PBEsol ΔSCF on r2SCAN+rVV10 geometries gives a Si atom (in C3H9O3Si; bonded to O and 2 C, and to O of the surface) of the adsorbed product of the step O-SiMe3* + O3 → O-SiMe2(OOOMe)* (earlier: SiMe3(NMe2) binds at O-H and loses NMe2 as HNMe2) on hydroxylated α-cristobalite SiO2(101) (single silanols, 4.9 OH/nm²) (adsorption density 0.61 nm⁻²) (remark: its lab check passed, but had no case like this; the product may have lower forms) a binding energy Eb of the silicon 2p3/2 level with respect to the vacuum level of the surface without adsorbates (calibrated to one measured line) of 107.37 eV and a Si 2p3/2 core-level shift with respect to the substrate line of -1.03 eV.
PBEsol ΔSCF on r2SCAN+rVV10 geometries gives a surface Si atom (bonded to 3 Co and 3 Si, and to N of the adsorbate; 0.1 Å below the adsorbate-free surface's top heavy atom) beside intact adsorbed N2H4 on clean CoSi2(111) with the surface stacking sequence Si/Co/Si (adsorption density 0.91 nm⁻²) (remark: its lab check passed, but had no case like this) a Si 2p3/2 binding energy (referenced to the Fermi level, calibrated to one measured line) of 99.60 eV and a Si 2p3/2 core-level shift with respect to the substrate line of 0.02 eV.
HSE06 ΔSCF on r2SCAN+rVV10 geometries predicts that a Si atom (bonded to H and 3 C) of intact adsorbed SiHMe3 on bare Si(100), with buckled dimers (p(2×2)) (coverage 0.85 per nm²) (remark: its lab check passed, but had no case like this; less sure, as electrons probably drifted into a level that the hole pulls down) has a binding energy Eb of the silicon 2p3/2 level with respect to the vacuum level of the surface without adsorbates (calibrated to one measured line) of 106.07 eV and a Si 2p3/2 core-level shift with respect to the substrate line of 1.78 eV.
r2SCAN ΔSCF on r2SCAN+rVV10 geometries gives a surface Si atom (bonded to 4 Ni and Si, and to O of the adsorbate; 0.1 Å above the adsorbate-free surface's top heavy atom) beside reacted AlMe2(OiPr) (split into C4H10AlO (on Ni and Si) and CH3 (on Si)) on bare NiSi(010), in the setting Pnma, whose b is the shortest axis (coverage 0.44 per nm²) (remark: its lab check passed, but had no case like this; the thin slab distorts; the surface is metastable, as it has a lower form; other products may be lower) a Si 2p3/2 binding energy (referenced to the Fermi level, calibrated to one measured line) of 100.03 eV, a Si 2p3/2 core-level shift with respect to the substrate line of 0.46 eV, a ΔBE_initial(Si 2p3/2) vs. substrate peak of 0.29 eV and a final-state term of ΔEB(Si 2p3/2) relative to the substrate peak of 0.17 eV.
HSE06 ΔSCF on r2SCAN+rVV10 geometries predicts that a surface Si atom (bonded to 3 N, and to Cl of the adsorbate; 0.4 Å above the adsorbate-free surface's top heavy atom; Si-N 1.68 to 1.74 Å, Si-adsorbate Cl 2.21 Å) beside reacted HfCl4 (split into Cl2Hf (on N and Si) and 2 × Cl (on Si)) on clean β-Si3N4(10-10) surface (adsorption density 0.76 nm⁻²) (remark: its lab check passed, but had no case like this; other products may be lower) has a binding energy Eb of the silicon 2p3/2 level with respect to the vacuum level of the surface without adsorbates (calibrated to one measured line) of 108.70 eV and a Si 2p3/2 core-level shift with respect to the substrate line of 1.26 eV.
PBEsol ΔSCF on r2SCAN+rVV10 geometries predicts that a Si atom (bonded to 3 Rh of the surface) of the adsorbed product of the step SiH3* → SiH2* + H* (earlier: SiH4 dissociates at its bond to H) on clean (111) surface of rhodium (adsorption density 1.01 nm⁻²) (remark: its lab check passed, but had no case like this; two H had left the Si atom beforehand, which the equation doesn't show; the product may have lower forms) has a Si 2p3/2 binding energy (referenced to the Fermi level, calibrated to one measured line) of 98.87 eV.